Ba2ZrTiO6 [P4mm, No. 99], P = 6 GPa by r2SCAN (remark: doubtful: it includes the strain energy of another functional's geometry) => H − H(Pmm2) -10.10 meV atom⁻¹
Na2TaNbO6 [Fm-3m, No. 225], P = 12 GPa by PBEsol => H − H(Pmm2) 1.68 meV atom⁻¹